DFT results

Crystal  Symmetry  Theory  Dense-line contrast of the mask [%]  Mask ΔBF between two pitches [nm]
Bi5Se8  F-43m, no. 216  Meep, on r2SCAN  93.4  15.1